Computed values

We ran r2SCAN+rVV10 on TlZnSbCl6 (P312) and found that its m$_{e}$* is 1.10 m₀.
When Mg$_{3}$CrAu$_{12}$ (P4/mmm, No. 123) is calculated with r2SCAN, the volume scaling exponent of the magnetic moment is 0.07 and the K is 129 GPa.
We ran HSE06 on CaFeSiO$_{4}$·H$_{2}$O (Cc, No. 9) and found that its magnitude of the largest Fe magnetic moment within atomic spheres is 3.35 μB.
We ran r2SCAN on MgS (R3m, No. 160) and found that its formation energy from the elements is -1.65 eV atom⁻¹. Measurements on MgS (Fm-3m) find a formation enthalpy of -346 kJ/mol, or -1.793 eV/atom (298.15 K).
When Ra$_{2}$SrS$_{3}$ (P$\bar{3}$m1, No. 164) is calculated with r2SCAN+rVV10, the convex hull distance ΔE$_{hull}$ is 26 meV atom⁻¹, the cohesive energy (E$_{coh}$) is 4.75 eV atom⁻¹, the crystal density is 5.38 g/cm³ and the heat of formation with spin-orbit effects included is -2.330 eV atom⁻¹.
When HfZr$_{5}$Rh$_{6}$ (C2/m, No. 12) is calculated with r2SCAN, the absorption cross section per unit volume of a small sphere in water from 400 to 700 nm is 13 μm²/μm³ and the absorption cross section per unit volume of a small sphere in water from 700 to 1350 nm is 4.5 μm²/μm³.
We ran r2SCAN+U+rVV10 on WSe$_{6}$ICl$_{6}$ (P$\bar{1}$, No. 2) and found that its bulk-to-shear modulus ratio is 2.15, its longitudinal wave speed c$_{L}$ is 2.53 km/s, its shear wave velocity is 1.36 km/s, its average acoustic velocity is 1.51 km/s, its T$_{D}$ is 149 K and its minimum lattice contribution to the thermal conductivity is 0.32 W/(m·K).
When Cs2SrCl4 (Pbam) is calculated with r2SCAN+rVV10, the main component V$_{zz}$ of the EFG tensor at Cs is -7.17 ×10²¹ V/m², the quadrupole asymmetry parameter for cesium is 0.33, the magnitude of e²qQ/h at the Cs site is 0.595 MHz, the highest Cs NQR frequency is 0.126 MHz, the main component V$_{zz}$ of the EFG tensor at Sr is 4.81 ×10²¹ V/m² and the quadrupole asymmetry parameter for strontium is 0.70.
We ran r2SCAN on La$_{2}$PtSn$_{2}$ (C2/m, No. 12) and found that its DOS at E$_{F}$ with SOC is 0.63 per eV per atom.
When CaIrAsO$_{6}$ (P$\bar{3}$1c, No. 163) is calculated with r2SCAN, the density of states effective mass for electrons is 21 m₀, the effective DOS N$_{c}$ (T = 300 K) is 2.4e+21 cm⁻³, the energy of the next same-spin conduction band above the lowest conduction band is 0.06 eV, the hole mass is 1.4 m₀, the valence band DOS mass is 3.4 m₀ and the hole effective density of states (Nv) at 300 K is 1.6e+20 cm⁻³.
We ran r2SCAN on SrMg$_{2}$Ga (Cmcm, No. 63) and found that its Fermi-level DOS projected onto Sr 4d orbitals (per eV per Sr atom) is 0.72, its Fermi-level DOS projected onto Ga 4s orbitals (per eV per Ga atom) is 0.021 and its Fermi-level DOS projected onto Ga 4p orbitals (per eV per Ga atom) is 0.74.
When Li$_{2}$YUF$_{8}$ (I$\bar{4}$, No. 82) is calculated with r2SCAN+U shifted to the HSE06 gap, the n$_{o}$(589 nm) is 1.56 and the refractive index for 589 nm light polarised parallel to the c-axis is 1.58.